First-principles data

[DFT (PBEsol)] KTlCdZrS4 (I222): computed band gap Eg = 2.35 eV
[HSE06+D3] POF (P2_1), +1.2% [001] uniaxial strain: computed band gap Eg = 5.37 eV
[HSE03] Zr2TiSe3Te3 (P3m1), pressurized to 1.5 GPa: computed band gap Eg = 0.00 eV
[ωB97X] K2AgAuCl5F (Fmm2): computed band gap Eg = 6.06 eV
[DFT (PBEsol)] Ca4Zn2Al (R-3m): computed band gap Eg = 0.00 eV
[HSE06 hybrid DFT] Na2MgBr2Cl2 (I4/mmm): computed band gap Eg = 5.03 eV
[HSE06+D3(BJ)] carbon bisulfide (P-3m1): computed band gap Eg = 0.00 eV
[HSE06 hybrid DFT] Cu6TiWSe8 (F-43m): computed band gap Eg = 1.81 eV
[HSE06@PBE] TlPbI3 (Cmcm): computed band gap Eg = 2.73 eV [experiment: band gap 2.3 eV (indirect)]
[AM05] Cs2TlAlCl6 (Fm-3m), (111) biaxial strain, ε = +0.75%: computed band gap Eg = 3.84 eV
[DFT-LDA] Ba2Mg2PBiO (Cm): computed band gap Eg = 0.76 eV
[optB86b-vdW] MnPd (P4/mmm), -0.75% [001] uniaxial strain: computed band gap Eg = 0.00 eV
[B3LYP] AgCuAl2Se4 (Pmm2): computed band gap Eg = 2.16 eV
[r2SCAN meta-GGA] YAu2GaAl (P4/nmm): computed band gap Eg = 0.00 eV
[MS-B86bl] NbCoNiAl (P4_2/mmc): computed band gap Eg = 0.00 eV
[rev-vdW-DF2] Ta2WVTe8 (P3m1): computed band gap Eg = 0.00 eV